Calculated properties

Calculations on Ge6S2Te3Se (space group Cm) with DFT-r2SCAN (remark: doubtful: it relaxed to a cell whose proportions differ from the given one's by over 8%) yield a bulk elastic modulus of 29 GPa.
With PET-MAD-S 1.6 (machine-learned potential), we obtain for Hf4C2AsSe (space group P-6m2) a bulk elastic modulus of 159 GPa.
Calculations on BaCaSe2 (space group R-3m) with DFT-r2SCAN yield a bulk elastic modulus of 44 GPa.
With DFT-PBEsol, we obtain for ordered Cd0.5Zn0.5SiSbP (space group C2) a bulk elastic modulus of 66 GPa.
With DFT-PBEsol, we obtain for CaLa2Ga3 (space group P4/mmm) a bulk elastic modulus of 51 GPa.
Calculations on Ag5Cu4 (space group I4/mmm) with DFT-PBEsol yield a bulk elastic modulus of 136 GPa.
Calculations on BaW2Se6 (space group C2/m) with HISS+SOC yield a bulk elastic modulus of 44 GPa.
With SevenNet-l3i5 (machine-learned potential), we obtain for Au6Ag (space group P4/mmm) a bulk elastic modulus of 113 GPa.
Calculations on cotunnite-type CaH2 (space group Pnma) with DFT-r2SCAN yield a bulk elastic modulus of 49 GPa.
With MACE-MPA-0 (machine-learned potential), we obtain for Ga5AlSb6 (space group R3) a bulk elastic modulus of 50 GPa.
Calculations on PtAlSi (space group F-43m) with SG4 yield a bulk elastic modulus of 164 GPa.
With DFT-PBEsol, we obtain for IrRh3P4S4 (space group R3) a bulk elastic modulus of 192 GPa.